Calculated properties

DFT-r2SCAN run on Na3Ca3AlP4(21-30) in P63mc, outermost layer Na (out of NaCa), subsurface Ca, Na (out of NaAlP), P, P, Ca, Na, P, AlP (out of NaAlP), Ca (out of NaCa) and NaCa finished: surface energy γ = 0.62 J/m2
DFT-r2SCAN run on orthorhombic perovskite YInO3(100), outermost layer 2 O, subsurface YO finished: surface energy γ = 1.39 J/m2
DFT-r2SCAN run on α-Ta5Si3(101) in I4/mcm, outermost layer Ta, subsurface Si finished: surface energy γ = 2.34 J/m2
DFT-r2SCAN run on LaMoAsO(102) in P4/nmm, outermost layer MoO, subsurface As finished: surface energy γ = 1.12 J/m2
DFT-r2SCAN run on Sr3In2Ge in Cmcm, (021) surface, ending in In over Sr and In finished: surface energy γ = 0.64 J/m2
DFT-r2SCAN run on 2H-AgNiO2(10-11) in P63/mmc, outermost layer half a layer of Ni, subsurface O finished: surface energy γ = 1.07 J/m2
DFT-r2SCAN run on KDy(CO3)2(001) in C2/c, outermost layer O, subsurface O and O finished: surface energy γ = 0.43 J/m2
DFT-r2SCAN run on IrSiTe in P21/c, (001) surface, ending in Te over Si finished: surface energy γ = 1.17 J/m2
DFT-r2SCAN run on Pr2Ni2Cd(201) in P4/mbm, outermost layer Ni, subsurface Pr finished: surface energy γ = 1.00 J/m2
DFT-r2SCAN run on SrNi2P4(111) in Fddd, outermost layer Sr, subsurface 2 P finished: surface energy γ = 0.88 J/m2
DFT-r2SCAN run on La2ZrS5(011) in Pnma, outermost layer La, subsurface S finished: surface energy γ = 0.62 J/m2
DFT-r2SCAN run on Y2PtSn(100) in P21/m, outermost layer Y, subsurface Y and PtSn finished: surface energy γ = 0.91 J/m2
DFT-r2SCAN run on Ag2MgGeS4(010) in Pmn21, outermost layer Ag2S2, subsurface GeS finished: surface energy γ = 0.23 J/m2
DFT-r2SCAN run on Y2CuZn2(010) in C2/m, outermost layer Y2CuZn2, subsurface Y2CuZn2 finished: surface energy γ = 1.34 J/m2
DFT-r2SCAN run on Hf2Pt2InSb in I-42d, (101) surface, ending in half a plane of Pt over HfSb finished: surface energy γ = 1.85 J/m2
r2SCAN+rVV10 run on ordered In0.75Ga0.25Sb(210) in P-43m, outermost layer half a layer of InGa, subsurface Sb finished: surface energy γ = 0.77 J/m2